First-principles data

Ge1 Si1 Te3 (No. 14) | r²SCAN+rVV10 | E_f 0.01 eV/atom
Au1 Rh3 Zn4 (No. 47) | r²SCAN | E_f -0.43 eV/atom
PuCuAl (P-62m) | r²SCAN | E_f -0.29 eV/atom
In2 O1 Ti6 (No. 225) | r²SCAN | E_f -0.81 eV/atom
Ni2 Pt1 Y6 (No. 189) | r²SCAN | E_f -0.45 eV/atom
Ba1 F6 Se1 (No. 166) | r²SCAN+rVV10 | E_f -2.72 eV/atom
Hf1 Ni4 Pd1 (No. 216) | r²SCAN | E_f -0.43 eV/atom
wurtzite-stannite CZSiS | HSE | E_f -0.70 eV/atom
In1 Sc1 Te3 (No. 36) | HSE06+D3 | E_f -0.89 eV/atom
UNiAs2 (P4/nmm) | GGA-PBEsol | E_f -0.60 eV/atom
Cs2SrTe2 (Ibam), no spin | r²SCAN | E_f -1.49 eV/atom
Be7 Ge1 Mg8 Te16 (No. 82) | HSEsol | E_f -0.66 eV/atom
Cu3 Li1 Si1 (No. 63) | r²SCAN | E_f -0.15 eV/atom
Ca1 P18 Sb18 Sc35 (No. 156) | r²SCAN | E_f -1.37 eV/atom
Al1 Fe2 Tm1 (No. 51) | r²SCAN | E_f -0.26 eV/atom
Ca2 Ge2 Ni3 (No. 51) | r²SCAN | E_f -0.51 eV/atom